Computed values

- Mo thermal ALD on Mo(110) (precursor: Mo(C5H5)2H2, reactant: O$_3$), doses: 10 Pa for 2 s then 100 Pa for 10 s, with 5 s purges: a mean-field microkinetic model on RPBE//rev-vdW-DF2 (worse than guessing on published processes) (remark: this model missed its lab check; the model has no sink for the precursor's carbon, so any that stays limits growth; saturation is unsure, as dense layers rebuild the surface; self-limited growth, with solid Mo4O11 favoured) net growth per cycle (GPC) of Mo at 200 °C 1.4 atoms/nm²
- three-pulse thermal ALD process for Mo$_3$Si with MoO$_2$Br$_2$ first, Si$_2$Cl$_6$ second and H$_2$ third on Si-terminated Mo$_3$Si(110), doses: 10 Pa for 2 s then 100 Pa for 10 s then 100 Pa for 10 s, with 5 s purges: a mean-field microkinetic model on rev-vdW-DF2 (worse than guessing on published processes) (remark: this model missed its lab check; saturation is unsure, as dense layers rebuild the surface; no growth of Mo3Si, with solid SiO2 favoured; that may be false, as this functional puts deposition too far uphill; not yet steady) net growth per cycle (GPC) of Mo at 100 °C 0.00 atoms/nm², net growth per cycle (GPC) of Si at 100 °C 0.0073 atoms/nm², net growth per cycle (GPC) of Mo at 200 °C 0.075 atoms/nm², net growth per cycle (GPC) of Si at 200 °C 0.045 atoms/nm²
- thermal ALD of MoSi2 on Si-terminated hexagonal MoSi2(10-11) from MoF5, then SiH4, then H2, doses: 10 Pa for 2 s then 100 Pa for 10 s then 100 Pa for 10 s, with 5 s purges: a mean-field microkinetic model on RPBE//rev-vdW-DF2 (worse than guessing on published processes) (remark: this model missed its lab check; some by-products' volatility is assumed; saturation is unsure, as dense layers rebuild the surface; self-limited growth, off the film's composition; the amount may depend on the film's assumed reach) net growth per cycle (GPC) of Mo at 300 °C 3.0 atoms/nm², net growth per cycle (GPC) of Si at 300 °C 1.5 atoms/nm²